DFT results

α-cristobalite SiO2(101) with 4.9 single Si-OH groups per nm², reaction O-SiH2(NHtBu)* + H → O-SiH2* + tBuNH2 (ligand's removal by a hydrogen atom; following O-H* + SiH2(NHtBu)2 → O-SiH2(NHtBu)* + tBuNH2; the grafted Si is bonded to one O of the surface), lateral cell area of 1.63 nm²; r2SCAN+rVV10 (remark: the saddle covers only part of the step); transition-state interatomic distance of the H–N bond made in the reaction: 1.30 Å; transition-state interatomic distance of the Si–N bond broken in the reaction: 1.79 Å; minimum possible magnitude of the imaginary frequency at the saddle point: 706 cm-1